V3Se4Te2 (#156) / rev-vdW-DF2 / ΔE_f: -0.5 eV atom⁻¹
MgNiPI (#25) / r2SCAN / ΔE_f: -0.3 eV atom⁻¹
Zn8Se5STe2 (F222) / PET-MAD-S 1.6 (machine-learned potential) / ΔE_f: -0.5 eV atom⁻¹
epsilon1-Cu3Ge (Pmmn) / mBEEF / ΔE_f: 0.0 eV atom⁻¹
La3Cu2 (I4/mmm) / r2SCAN / ΔE_f: -0.1 eV atom⁻¹
Cd2Zn6SeSTe6 (Cm) / PBEsol / ΔE_f: -0.5 eV atom⁻¹
RuInF6 (R-3m) / HSE06 (remark: not the ground state; doubtful: it includes the strain energy of another functional's geometry) / ΔE_f: -1.9 eV atom⁻¹
Zn2InP2 (#139) / LDA / ΔE_f: 0.0 eV atom⁻¹
TaPt7 (#12) / r2SCAN / ΔE_f: -0.4 eV atom⁻¹
Li2CP2 (I4/mmm) / MACE-MPA-0 (machine-learned potential) (remark: doubtful: it relaxed to a cell whose proportions differ from the given one's by over 8%) / ΔE_f: 0.0 eV atom⁻¹
Co2RhNi2Al5 (#38) / PBEsol / ΔE_f: -0.7 eV atom⁻¹
Na2H4InO4Cl (#129) / PBEsol / ΔE_f: -1.4 eV atom⁻¹
VNi3Se4 (#46) / r2SCAN (remark: doubtful) / ΔE_f: -0.4 eV atom⁻¹
KZr2PbO6 (#15) / mBEEF (remark: doubtful: it includes the strain energy of another functional's geometry) / ΔE_f: -2.7 eV atom⁻¹
ordered Hg0.75Cd0.25S (#215) / PET-OMat-S (machine-learned potential) / ΔE_f: -0.3 eV atom⁻¹
HfTi5Sn2O (#8) / LAK (remark: doubtful: it includes the strain energy of another functional's geometry) / ΔE_f: -0.8 eV atom⁻¹
Ti5Cr3 (#123) / PET-OMat-S (machine-learned potential) / ΔE_f: 0.0 eV atom⁻¹
RbPbRhF6 (#216) / HSE06 / ΔE_f: -2.2 eV atom⁻¹
HfTa2Te6 (#12) / r2SCAN+D3(BJ) / ΔE_f: -0.6 eV atom⁻¹
Cs2InCrI6 (Fm-3m) / PET-OMat-S (machine-learned potential) (remark: not the ground state) / ΔE_f: -1.0 eV atom⁻¹
Co4Ag3Al (#8) / PBEsol / ΔE_f: 0.1 eV atom⁻¹
Sc2TiGe (#63) / r2SCAN / ΔE_f: -0.5 eV atom⁻¹
AuCu2S2 (#139) / SOGGA (remark: doubtful: it includes the strain energy of another functional's geometry) / ΔE_f: -0.1 eV atom⁻¹
ordered CdPb2I5.5Br0.5 (#6) / vdW-DF-C09 (remark: doubtful: it includes the strain energy of another functional's geometry) / ΔE_f: -1.1 eV atom⁻¹